Simulation summary

We ran MACE-MPA-0 (machine-learned potential) on NbTiBa$_2$O$_6$ (space group P4/mmm) (strained +3.38% in shear between [100] and [001]) and found that its total energy per atom referenced to zero strain is 4.195 meV atom⁻¹ and its shear stress τ is 2.892 GPa. When In$_5$N$_2$Sb$_3$ (space group Imm2) (under uniaxial strain of +1.6% in the [010] direction, other dimensions fixed) is calculated with PET-OMAD-S (machine-learned potential), the total energy per atom referenced to zero strain is 1.860 meV atom⁻¹ and the uniaxial stress σ (positive in tension) is 1.598 GPa. We ran PET-MAD-S 1.6 (machine-learned potential) on LaAgRb$_2$Cl$_6$ (space group Fm-3m) ((110) biaxial strain, ε = -1.5%) and found that its total energy per atom referenced to zero strain is 1.349 meV atom⁻¹ and its half-trace of the in-plane stress tensor (compression negative) is -0.476 GPa. When Hf2FeCo6 (space group C2/m) (+2% biaxial strain in the (010) plane) is calculated with PBEsol (remark: doubtful), the total energy per atom referenced to zero strain is 9.529 meV atom⁻¹. We ran r2SCAN+D3(BJ) on W$_2$Mo$_2$S$_7$Te (space group P3m1) (under uniaxial strain of +1.6% in the [11-20] direction, other dimensions fixed) and found that its total energy per atom referenced to zero strain is 3.153 meV atom⁻¹ and its uniaxial stress σ (positive in tension) is 3.488 GPa. When VNb$_2$TaN$_4$ (space group Pmm2) ((001) biaxial strain, ε = +3%) is calculated with PBEsol, the total energy per atom referenced to zero strain is 41.19 meV atom⁻¹ and the half-trace of the in-plane stress tensor (compression negative) is 21.07 GPa. We ran r2SCAN on Al$_5$BNP$_3$As$_2$ (space group Pm) ((100) biaxial strain, ε = +1%) and found that its total energy per atom referenced to zero strain is 2.175 meV atom⁻¹ and its half-trace of the in-plane stress tensor (compression negative) is 1.967 GPa. When In$_2$S$_3$ (space group Cc) (under uniaxial strain of -4.5% in the [010] direction, other dimensions fixed) is calculated with MACE-MPA-0 (machine-learned potential), the total energy per atom referenced to zero strain is 8.056 meV atom⁻¹ and the uniaxial stress σ (positive in tension) is -2.190 GPa. When 4H-ZnS (space group P6$_3$mc) (under uniaxial strain of +2% in the [0001] direction, other dimensions fixed) is calculated with PBEsol, the total energy per atom referenced to zero strain is 3.124 meV atom⁻¹ and the uniaxial stress σ (positive in tension) is 2.827 GPa. When L10 FeNi (space group P4/mmm) (+1.2% uniaxial strain along [001]) is calculated with EAM (force field), the total energy per atom referenced to zero strain is 0.529 meV atom⁻¹ and the uniaxial stress σ (positive in tension) is 1.415 GPa. When MnFe2PtNi2 (space group P4mm) (+2% biaxial strain in the (001) plane, other dimensions held) is calculated with MACE-MPA-0 (machine-learned potential), the total energy per atom referenced to zero strain is 10.05 meV atom⁻¹ and the half-trace of the in-plane stress tensor (compression negative) is 6.106 GPa. When Cu$_4$AgRu$_2$ (space group R3m) (+2.25% equibiaxial strain in (0001), other strain components zero) is calculated with PET-OMAD-S (machine-learned potential), the total energy per atom referenced to zero strain is 17.76 meV atom⁻¹ and the half-trace of the in-plane stress tensor (compression negative) is 9.239 GPa.